Simulation summary

## FeSi-type RuSi, -1.5% uniaxial strain along [111]
DFT (PBEsol) results
energy relative to the unstrained cell: 3.490 meV/atom
uniaxial stress, positive in tension: -5.500 GPa

## La$_{3}$YO$_{6}$ (Pm), -1.5% biaxial strain in the (001) plane, other dimensions held
DFT (PBEsol) results
energy relative to the unstrained cell: 6.306 meV/atom
mean in-plane stress, positive in tension: -4.240 GPa

## VMnZn$_{6}$ (P4/mmm), -2.4% biaxial strain in the (001) plane, other dimensions held
MACE-MPA-0 (machine-learned potential) results
energy relative to the unstrained cell: 12.77 meV/atom
mean in-plane stress, positive in tension: -6.363 GPa

## PdSn (Pnma), -2% biaxial strain in the (100) plane
DFT (r2SCAN) results
remark: doubtful
energy relative to the unstrained cell: 5.110 meV/atom

## zinc-blende SnGe, +1% uniaxial strain along [111], other dimensions held
GFN1-xTB (tight binding) results
energy relative to the unstrained cell: 0.899 meV/atom
uniaxial stress, positive in tension: 1.004 GPa

## MoNbN$_{2}$ (P-6m2), +2.25% shear strain between [0001] and [11-20]
PET-MAD-S 1.6 (machine-learned potential) results
energy relative to the unstrained cell: 2.382 meV/atom
shear stress: 3.311 GPa

## Sn$_{3}$S$_{2}$Se (P-3m1), -0.5% uniaxial strain along [11-20]
DFT (r2SCAN) results
energy relative to the unstrained cell: 0.132 meV/atom
uniaxial stress, positive in tension: -0.327 GPa

## Y$_{2}$InGaO$_{6}$ (R3), +3% shear strain between [1-100] and [0001]
PET-MAD-S 1.6 (machine-learned potential) results
energy relative to the unstrained cell: 2.444 meV/atom
shear stress: 2.010 GPa

## AuAlAsI (R3m), +1.6% biaxial strain in the (0001) plane
PET-MAD-S 1.6 (machine-learned potential) results
energy relative to the unstrained cell: 4.214 meV/atom
mean in-plane stress, positive in tension: 1.492 GPa

## Sc2GeSiO7 (Cm), +1.6% biaxial strain in the (001) plane
DFT-LDA results
remark: doubtful: it includes the strain energy of another functional's geometry
energy relative to the unstrained cell: 7.222 meV/atom

## In$_{3}$Al$_{3}$N$_{5}$P (P3m1), +1.5% biaxial strain in the (0001) plane, other dimensions held
DFT (PBEsol) results
energy relative to the unstrained cell: 5.786 meV/atom
mean in-plane stress, positive in tension: 4.340 GPa

## LiAgGeS$_{3}$ (P2$_{1}$), +2% biaxial strain in the (001) plane, other dimensions held
revPBE+D3(BJ) results
energy relative to the unstrained cell: 4.798 meV/atom
mean in-plane stress, positive in tension: 1.842 GPa

## LiInBr$_{2}$I$_{2}$ (P2/m), +1% biaxial strain in the (100) plane
PET-OMAD-S+D3(BJ) (machine-learned potential) results
energy relative to the unstrained cell: 0.876 meV/atom
mean in-plane stress, positive in tension: 0.492 GPa

## Pb$_{2}$CaTa$_{3}$O$_{9}$ (P4/mmm), +1% biaxial strain in the (001) plane, other dimensions held
PET-MAD-S 1.6 (machine-learned potential) results
energy relative to the unstrained cell: 3.638 meV/atom
mean in-plane stress, positive in tension: 4.360 GPa

## La$_{3}$Al$_{3}$N$_{2}$O$_{6}$ (Cm), +1.5% uniaxial strain along [010]
MACE-MPA-0 (machine-learned potential) results
energy relative to the unstrained cell: 1.613 meV/atom
uniaxial stress, positive in tension: 2.269 GPa

## tetragonal rutile SnO$_{2}$, +2% biaxial strain in the (001) plane, other dimensions held
DFT (PBEsol) results
energy relative to the unstrained cell: 10.32 meV/atom
mean in-plane stress, positive in tension: 6.850 GPa